Simulation summary

polar orthorhombic (Pca21) Hf0.25Zr0.75O2 with Sc on 12.5% of the cation sites and compensating vacancies on 3.12% of the O sites, stress-free, one quasi-random Zr21Hf7Sc4O62 cell, uniform polarization reversal with oxygen crossing the cation planes, through Pbcm | HSE06 on r2SCAN+rVV10 geometries (remark: not checked against measurements) | energy barrier for polarization reversal: 195.7 meV per formula unit
Mo3Al (Pm-3n, No. 223), aluminum-site magnesium | r2SCAN (remark: not checked against measurements) | defect formation energy of dissolved Mg, chemical potentials fixed by bulk Mg and bulk Al: 1.94 eV
bare Rh(111) surface, C atom (bonded to 3 C, and to Rh of the surface) of intact adsorbed Ru(EtCp)2, θ = 1.01 nm⁻² | r2SCAN on r2SCAN+rVV10 geometries (remark: partly dissociated, with a bond stretched by over 18%) | ground-state partial charge on C from Bader analysis: -0.06 e | Q_Bader of C (final state, incl. core-hole charge): -1.11 e | Bader electrons gained by the adsorbate upon core-hole creation (overestimates the charge transfer): 0.91
Ti2AlC (P63/mmc), Bi on Al's site | PBEsol on r2SCAN geometries (remark: not checked against measurements) | defect formation energy of dissolved Bi, chemical potentials fixed by bulk Bi and bulk Al: -0.33 eV
HfO2 (Pca2_1, No. 29), hafnium-site scandium paired with oxygen-site nitrogen, charge +3, spin 1/2, on the O site with 3 Hf at a mean 2.10 Å, about C1 symmetry, nucleus: Hf with 6 O at 2.04 to 2.23 Å and 1 N at 2.30 Å, 2.3 Å from the atom with the most spin | DD-PBE0 on HSE06 geometries (remark: the electron may be partly the host's own; the isotropic part lacks core polarization) | A_iso(¹⁷⁷Hf): -7.98 MHz | axial part (A∥ − A_iso)/2 of the ¹⁷⁷Hf hyperfine tensor: 0.87 MHz
fourth transition state in the aqueous cleavage of the Si-O bond of SiF3-OAl(OH)2(H2O) (a cluster model of a silicate of Al) by HF, 3 further explicit waters, etchant at 1 mol/L, associative path; at this point: H transfer | ωB97M-V/SMD//B3LYP-D4 | WBI of the Si–O bond to the leaving group: 0.43 | intrinsic atomic orbital partial charge on the central silicon atom: 1.98 e | charge of the departing O atom in the intrinsic atomic orbital basis: -0.85 e
a-In-Ga-O (cation ratio In:Ga = 1:5), O atom (bonded to 1 In and 2 Ga at 1.83 to 2.14 Å), quenched sample no. 4, free of defects | r2SCAN with semicore states (remark: such values missed their lab check; a learned potential made the glass) | ¹⁷O quadrupolar coupling constant C_Q: 3.97 MHz
gaseous Fe(cod)⁺, cation of: (1,5-cyclooctadiene)iron | ωB97M-V//ωB97X-D3(BJ) | spin multiplicity of the ground state: 4
a-In-Zn-O (cation ratio In:Zn = 1:5), O atom (bonded to 1 In and 3 Zn; 2.86 Å from the defect) at an O vacancy holding two H (charge +2; as one H on metal and a hydroxyl; the missing O was bonded to 2 In and 2 Zn; nearest metals Zn at 1.8 Å, In at 2.4 Å, In at 2.4 Å, Zn at 2.8 Å and Zn at 3.6 Å) | HSE06 on r2SCAN geometries (remark: such values missed their lab check; a learned potential made the glass) | ¹⁷O quadrupolar coupling constant C_Q: -3.23 MHz
HfZrO4 (Pc, No. 7), oxygen-site fluorine paired with zirconium-site aluminum, polar orthorhombic phase, Hf and Zr in alternate (001) planes, charge -2, on the O site with 2 Zr at 2.04 to 2.16 Å and 1 Hf at 2.13 Å, atom: Al with 5 O at 1.90 to 1.99 Å and 1 F at 1.92 Å, part of the defect | HSE06 ΔSCF on r2SCAN geometries (remark: such values missed their lab check, which had only other elements) | Al 2p BE shift referenced to the aluminum-on-hafnium defect with charge -1: 0.02 eV
alpha-Al2O3 (R-3c), interstitial Ru, charge 0, spin 1, about S6 symmetry, nucleus: Ru with 2 Al at 2.20 Å and 6 O at 2.22 Å, part of the defect and with the most spin | DD-PBE0 on HSE06 geometries (remark: transition-metal guests' couplings missed their lab check; the ground state is unsure; the orbital term is left out, and may be large) | ¹⁰¹Ru Fermi-contact hyperfine parameter: 131 MHz | axial HFC constant b for Ru-101 (A_parallel = a + 2b): 5.67 MHz
hexagonal La2O3 (P-3m1), C on O's site, net spin 0 μB at charge +4 and 1 μB at charge +3, in a metastable form at charge +4 | HISS (remark: one charge is never the lowest (negative U); the host also self-traps holes; such values missed their lab check) | luminescence band width at 0 K for capture of a hole by the defect with charge +3: 0.53 eV
Ru(PF3)3(ads) → Ru(PF3)2(ads) + PF3(ads) on mixed-terminated (Al/Ru) RuAl(110) | r2SCAN+rVV10//rev-vdW-DF2 (remark: the same calculation in rev-vdW-DF2 missed its lab check; the slab's lower magnetic state isn't used) | activation barrier relative to the adsorbed reactant: 0.26 eV
TiSi2 (Cmcm, No. 63), C49, axes ordered a < c < b, (010)[001] shear, other stress components relaxed | r2SCAN | Cauchy shear stress at 1.4% shear strain: 1.81 GPa | Cauchy shear stress at 3.5% shear strain: 4.49 GPa | Cauchy shear stress at 7% shear strain: 8.76 GPa | Cauchy shear stress at 10.5% shear strain: 12.5 GPa | Cauchy shear stress at 14% shear strain: 15.3 GPa | Cauchy shear stress at 17.5% shear strain: 16.4 GPa
SnO2 glass, one H2O molecule, most stable location in one simulation box, center-to-nearest-atom distance in undisturbed glass: 1.72 Å, shortest contact: H···O 1.38 Å | r2SCAN on r2SCAN+rVV10 geometries (remark: not checked against measurements; a learned potential made the glass; bonds of the glass change; for the intact gas, which may also react with the glass) | solution energy (relative to the free gas, negative if bound): -0.48 eV
gaseous Fe(O2CH), name: (formato)iron | G0W0@ωB97X-D3(BJ)//ωB97X-D3(BJ) (remark: not checked against measurements; a ground state's spin is unsure) | E_B of occupied level 7 (numbered from the HOMO, degenerate levels grouped): 12.6 eV | E_B of occupied level 8 (numbered from the HOMO, degenerate levels grouped): 13.4 eV | E_B of occupied level 9 (numbered from the HOMO, degenerate levels grouped): 14.3 eV | E_B of occupied level 10 (numbered from the HOMO, degenerate levels grouped): 14.6 eV | E_B of occupied level 11 (numbered from the HOMO, degenerate levels grouped): 14.8 eV | E_B of occupied level 12 (numbered from the HOMO, degenerate levels grouped): 15.6 eV
reaction Ir(hfac)(CO)2* → Ir(CO)2* + hfac* on Ir(211) precovered with 7.7 NH per nm², 1.82 nm² cell, hfac: hexafluoroacetylacetonate | optB88-vdW//rev-vdW-DF2 (remark: the same calculation in rev-vdW-DF2 missed its lab check on clean surfaces' barriers; the barrier may be far too high, as the path may not begin at the reactant's lowest pose; DFT didn't follow the whole path; it binds differently on the clean surface) | ΔE_a,app (covered − clean), with gas-phase reference states: 2.68 eV
hydrogen-covered silicon (001)-2×1 surface with its in-plane lattice parameter changed by −1.5%, neutral Bi atom on Si's site, 2.29 nm² slab cell | HSE06-D3(BJ)//r2SCAN+rVV10 (remark: r2SCAN+rVV10 missed its lab check; its electronic state is in doubt) | E(layer 2) − E(layer 9): -0.15 eV | E_seg(9→3), inter-row site, negative = favourable: -0.09 eV | segregation energy from the ninth to the third atomic layer (under a dimer row), negative if favourable: 0.14 eV | E_seg, 9th → 4th layer, between dimer rows (negative if favorable): -0.13 eV | E(layer 4, under a dimer row) − E(layer 9): 0.20 eV | E_seg, 9th → 6th layer (negative if favorable): 0.01 eV
reaction Ni(acac)2* → Ni(CH3C(O)CC(CH3)O)(acac)* + H* on Al/Ni-terminated NiAl(110) precovered with 3.0 C2H5 per nm², 1.64 nm² cell, acac: acetylacetonate | optB88-vdW//rev-vdW-DF2 (remark: the same calculation in rev-vdW-DF2 missed its lab check on clean surfaces' barriers) | activation barrier relative to the adsorbed reactant: 2.10 eV | ΔE_a,app (covered − clean), with gas-phase reference states: -0.18 eV
Ni(iPr-dad)2 adsorbed on Ni/Si-terminated NiSi(111) precovered with 0.6 iPr-dad per nm², 1.54 nm² cell, iPr-dad: 1,4-diisopropyl-1,4-diazabutadiene | r2SCAN+rVV10//rev-vdW-DF2 (remark: the same calculation in rev-vdW-DF2 missed its lab check on clean surfaces; the layer rearranges into a higher form than its reference, and a lower one may exist) | ΔE_ads (negative for stable adsorption): -1.60 eV | ΔE_ads relative to the clean surface (positive = weaker adsorption): 0.49 eV
a-InGaZnO4 surface at a coverage of 6.9 OH/nm², band of the bend of OH bonded to two Zn (the higher in wavenumber of 2 such; one mode per cell) at the reacting site before the step O-H* + O-ZnEt* → (O)2Zn* + C2H6 (earlier: ZnEt2 binds at O-H and loses Et as C2H6), lateral cell size 1.2 nm² | r2SCAN+rVV10 (remark: not checked against measurements; one small patch, and a learned potential made the glass) | IR band intensity per simulation cell (electric field along the surface normal): 0.4 km/mol
silicon-rich a-SiN:H ([H] = 13 at.%, cell composition Si52N56H16), reaction Si-Si + H2 → Si-H + H-Si of one molecule with one Si-Si bond, Si–Si bond of 2.37 Å selected to give a low product energy, with 3 N and 1 Si around the attacked Si and 3 N plus 1 Si on the leaving Si, at angles of 98°, 98° and 117° to the bond | r2SCAN+rVV10 (remark: the glass is a bond-switching model) | ZPE correction to the energy of the unreacted molecule next to the bond (relative to the free gas and bare glass): 0.07 eV | ΔZPE of reaction (vs. free molecule + bare glass): 0.22 eV
gaseous Co(CO), name: carbonylcobalt | binary-encounter-Bethe (BEB) theory on G0W0 levels//ωB97X-D3(BJ) (remark: not checked against measurements; spin-contaminated) | total electron-impact ionization cross section Q_ion(50 eV): 7.16 Å² | total electron-impact ionization cross section Q_ion(70 eV): 7.84 Å² | total electron-impact ionization cross section Q_ion(100 eV): 8.08 Å² | total electron-impact ionization cross section Q_ion(200 eV): 7.26 Å² | total electron-impact ionization cross section Q_ion(500 eV): 4.86 Å² | total electron-impact ionization cross section Q_ion(1000 eV): 3.13 Å²
reaction Cu(hfac)(vtms)(g) + [AlI3]2(g) + 2 H2(g) → CuAl(s) + Al(hfac)I2(g) + vtms(g) + 4 HI(g), hfac: hexafluoroacetylacetonate, vtms: vinyltrimethylsilane, SiC5H12 | RPBE//rev-vdW-DF2 (remark: this method missed its lab check, putting depositions too far uphill) | electronic energy change of the reaction, ΔE: 2.10 eV | ΔG at 200 °C with each gas at 1 bar: 0.46 eV | ΔG at 300 °C with each gas at 1 bar: 0.15 eV | ΔG at 400 °C with each gas at 1 bar: -0.15 eV
amorphous In-Zn oxide (In:Zn = 1:2), O atom (bonded to 4 Zn at 1.94 to 2.08 Å), defect-free, quenched sample 4 | r2SCAN with semicore states (remark: such values missed their lab check; a learned potential made the glass) | ¹⁷O quadrupolar coupling constant C_Q: 2.34 MHz
rupture of the silicon–oxygen bond of the low-k organosilicate model compound Si(CH3)(OH)2-OSiH3 by the OH⁻ anion in an aqueous medium, 1 extra explicit H2O, etchant concentration 1 mol/L, stepwise via adduct | ωB97M-V/SMD//B3LYP-D4 (remark: this method missed its lab check; with so few waters the barrier may be far off) | Gibbs free energy barrier at 25 °C (largest rise from the reactants or any preceding minimum): 52.9 kJ mol⁻¹ | log10 of the pseudo-first-order Eyring rate constant per bond in s⁻¹ at 25 °C and 1 mol/L etchant: 3.5 | log_10 of the per-bond second-order Eyring rate constant (M⁻¹ s⁻¹) at 25 °C in the dilute limit: 7.8
clean cobalt (0001) surface, ordered monolayer of the alkyne C8H6 (R-C≡CH → RCC* + ½ H2, R = phenyl), surface density 3.17 molecules per nm², 1 in each cell | rev-vdW-DF2 (remark: this kind of calculation missed its lab check) | d_SAM (top uncoated-surface atom to top adsorbate atom, excl. H): 4.7 angstrom
AlN(10-10), with one OH on each top Al and one H on each top N, etch step *Al + *NH + HCl(g) + H2O(g) → *Al-Cl + *NH-H + H2O(g) (HCl splitting its H-Cl bond over Al and NH, with H2O as the proton's relay), 0.93 nm² cell | rev-vdW-DF2//r2SCAN+rVV10 (remark: not checked against measurements; a better way to the gas may need less; a higher saddle may lie on the way; a lower path may exist; the saddle covers only a later part of the step; the surface is metastable, as it has a lower form) | max(E_later − E_earlier) over all pairs of states on the reaction pathway, desorption included: 2.57 eV
N vacancy near the interface, SiO2 on Si3N4, distance to interface 1 = 1.1 Å, in a-SiO2, Si coordination number 3 | HISS (remark: one site in one model; the defect moves or rebonds away from this site; its rebonding leaves an atom further out short of a bond; not converged with the cell's size; the same calculation in HSE06 missed its lab check) | effective U for charge state 0: 1.15 eV
amorphous In-Ga-Zn oxide (In:Ga:Zn = 1:3:6), Zn atom (bonded to 4 O at 1.96 to 2.02 Å), defect-free, quenched sample 6 | LAK on r2SCAN geometries (remark: such values missed their lab check; a learned potential made the glass) | ⁶⁷Zn C_Q: 23.4 MHz
ScF3(100) (6-fold coordinated site), reaction Sc* + 3 F* + 3 CH3OH(g) → Sc vacancy + Sc(OCH3)3(g) + 3 HF(g) at a top Sc atom (originally bonded to 6 F), lateral cell area of 1.62 nm² | RPBE//r2SCAN+rVV10 (remark: r2SCAN+rVV10 missed its lab check on which materials etch; includes a rearrangement of the surface; the vacancy's form may be peculiar to r2SCAN+rVV10) | overall reaction energy per removed atom: 5.92 eV
TS1 structure for attack of H3PO4 on InF2(H2O)-NHIn(OH)2(H2O) (a molecular model of InN) leading to In–N cleavage in water, 3 further explicit waters, etchant at 1 mol/L, a path on which the metal first binds the new group; at this point: In-O forms | B3LYP-D4/C-PCM | internuclear distance of the scissile In–N bond to the leaving group: 2.152 angstrom | magnitude of the imaginary wavenumber: 77 cm^-1 | length of the forming In–O bond: 2.910 angstrom | angle θ between the incipient bond and the bond to the leaving group (LG): 80 °